Boltzmann transport at a constant relaxation time (r2SCAN's bands fitted to HSE06's, with spin-orbit coupling) gives KSbTe2 (R-3m) (temperature: 600, bands: hse06, doping: 21) a power factor S²σ at optimal electron doping at 600 K for a relaxation time of 10 fs of 8.9 μW/(cm K²), a doping-optimised n-type power factor along the most favourable axis at 600 K for a 10 fs scattering time of 13.2 μW/(cm K²), a ratio of the maximum n-type power factor along the best axis to the worst-axis power factor at the same carrier concentration and 600 K of 44.0, a p-type Seebeck coefficient S (CRTA, p = 10²¹ cm⁻³, T = 600 K) of 164 μV K⁻¹, a conductivity mass for p-type doping of 10²¹ cm⁻³ at 600 K of 1.12 mₑ and a complexity factor N_v*K* for p-type doping of 10²¹ carriers/cm³ at 600 K of 5.5.
Boltzmann transport at a constant relaxation time (r2SCAN's bands fitted to HSE06's, with spin-orbit coupling) gives tetraphosphorus triselenide (P2₁/m, monoclinic) a power factor S²σ at optimal electron doping at 600 K for a relaxation time of 10 fs of 22.6 μW/(cm K²), a doping-optimised n-type power factor along the most favourable axis at 600 K for a 10 fs scattering time of 28.3 μW/(cm K²), a p-type PF_max (600 K, τ = 10 fs) of 27.8 μW/(cm K²), a (S²σ)_max for hole doping along the highest-PF axis (CRTA, τ = 10 fs, T = 600 K) of 43.8 μW/(cm K²), an electron conductivity effective mass at n = 10²¹ cm⁻³ and 600 K of 1.92 mₑ and a S (n-type, 10²¹ cm⁻³, 600 K, constant τ) of -116 μV K⁻¹.
Boltzmann transport at a constant relaxation time (r2SCAN's bands fitted to HSE06's, without spin-orbit coupling) gives osmium ditelluride (Pa3̄, cubic) (temperature: 600, bands: hse06, doping: 21) a power factor S²σ at optimal electron doping at 600 K for a relaxation time of 10 fs of 5.1 μW/(cm K²), a doping-optimised n-type power factor along the most favourable axis at 600 K for a 10 fs scattering time of 5.1 μW/(cm K²), a ratio of the maximum n-type power factor along the best axis to the worst-axis power factor at the same carrier concentration and 600 K of 1.0, a p-type Seebeck coefficient S (CRTA, p = 10²¹ cm⁻³, T = 600 K) of 208 μV K⁻¹, a conductivity mass for p-type doping of 10²¹ cm⁻³ at 600 K of 2.19 mₑ and a complexity factor N_v*K* for p-type doping of 10²¹ carriers/cm³ at 600 K of 3.6.
Boltzmann transport at a constant relaxation time (r2SCAN's bands fitted to HSE06's, with spin-orbit coupling) gives pyrite-type ruthenium disulfide (temperature: 600, bands: hse06, doping: 21) a power factor S²σ at optimal electron doping at 600 K for a relaxation time of 10 fs of 7.0 μW/(cm K²), a doping-optimised n-type power factor along the most favourable axis at 600 K for a 10 fs scattering time of 7.0 μW/(cm K²), a ratio of the maximum n-type power factor along the best axis to the worst-axis power factor at the same carrier concentration and 600 K of 1.0, a p-type Seebeck coefficient S (CRTA, p = 10²¹ cm⁻³, T = 600 K) of 275 μV K⁻¹, a conductivity mass for p-type doping of 10²¹ cm⁻³ at 600 K of 2.44 mₑ and a complexity factor N_v*K* for p-type doping of 10²¹ carriers/cm³ at 600 K of 7.0.
Boltzmann transport at a constant relaxation time (r2SCAN's bands fitted to HSE06's, with spin-orbit coupling) predicts that CsRbCd2Br6 (R32) (temperature: 600, bands: hse06, doping: 21) has a power factor S²σ at optimal electron doping at 600 K for a relaxation time of 10 fs of 5.7 μW/(cm K²), a doping-optimised n-type power factor along the most favourable axis at 600 K for a 10 fs scattering time of 6.0 μW/(cm K²), a ratio of the maximum n-type power factor along the best axis to the worst-axis power factor at the same carrier concentration and 600 K of 1.1, a p-type Seebeck coefficient S (CRTA, p = 10²¹ cm⁻³, T = 600 K) of 144 μV K⁻¹, a conductivity mass for p-type doping of 10²¹ cm⁻³ at 600 K of 1.68 mₑ and a complexity factor N_v*K* for p-type doping of 10²¹ carriers/cm³ at 600 K of 2.2.
Boltzmann transport at a constant relaxation time (r2SCAN's bands fitted to HSE06's, with spin-orbit coupling) gives K2Sb4S7 (C2/c) a power factor S²σ at optimal electron doping at 600 K for a relaxation time of 10 fs of 19.1 μW/(cm K²), a doping-optimised n-type power factor along the most favourable axis at 600 K for a 10 fs scattering time of 37.9 μW/(cm K²), a p-type PF_max (600 K, τ = 10 fs) of 13.8 μW/(cm K²), a (S²σ)_max for hole doping along the highest-PF axis (CRTA, τ = 10 fs, T = 600 K) of 20.4 μW/(cm K²), an electron conductivity effective mass at n = 10²¹ cm⁻³ and 600 K of 0.89 mₑ and a S (n-type, 10²¹ cm⁻³, 600 K, constant τ) of -32 μV K⁻¹.
Boltzmann transport at a constant relaxation time (r2SCAN's bands fitted to HSE06's, with spin-orbit coupling) gives α-tetraarsenic tetrasulfide a power factor S²σ at optimal electron doping at 600 K for a relaxation time of 10 fs of 16.3 μW/(cm K²), a doping-optimised n-type power factor along the most favourable axis at 600 K for a 10 fs scattering time of 23.0 μW/(cm K²), a p-type PF_max (600 K, τ = 10 fs) of 13.8 μW/(cm K²), a (S²σ)_max for hole doping along the highest-PF axis (CRTA, τ = 10 fs, T = 600 K) of 19.9 μW/(cm K²), an electron conductivity effective mass at n = 10²¹ cm⁻³ and 600 K of 2.43 mₑ and a S (n-type, 10²¹ cm⁻³, 600 K, constant τ) of -103 μV K⁻¹.
r2SCAN with spin-orbit coupling predicts that ZnAl₂GeN₄ (I4̄, tetragonal) (temperature: 600, doping: 21) has a power factor S²σ at optimal electron doping at 600 K for a relaxation time of 10 fs of 5.9 μW/(cm K²), a doping-optimised n-type power factor along the most favourable axis at 600 K for a 10 fs scattering time of 6.1 μW/(cm K²), a conductivity mass for p-type doping of 10²¹ cm⁻³ at 600 K of 1.66 mₑ, a p-type PF_max (600 K, τ = 10 fs) of 87.5 μW/(cm K²) and a (S²σ)_max for hole doping along the highest-PF axis (CRTA, τ = 10 fs, T = 600 K) of 109.4 μW/(cm K²).
Boltzmann transport at a constant relaxation time (r2SCAN's bands fitted to HSE06's, with spin-orbit coupling) gives pyrite-type PtP2 (Pa-3) a power factor S²σ at optimal electron doping at 600 K for a relaxation time of 10 fs of 64.1 μW/(cm K²), a doping-optimised n-type power factor along the most favourable axis at 600 K for a 10 fs scattering time of 64.1 μW/(cm K²), a p-type PF_max (600 K, τ = 10 fs) of 73.4 μW/(cm K²), a (S²σ)_max for hole doping along the highest-PF axis (CRTA, τ = 10 fs, T = 600 K) of 73.4 μW/(cm K²), an electron conductivity effective mass at n = 10²¹ cm⁻³ and 600 K of 1.43 mₑ and a S (n-type, 10²¹ cm⁻³, 600 K, constant τ) of -180 μV K⁻¹.